Formula; Symmetry; Method; Average Bader charge of Cd [e]; Average Bader charge of Co [e]; Average Bader charge of Br [e]
trigonal CoCd2Br6; P-31m; r2SCAN+U+rVV10; 1.08; 1.14; -0.55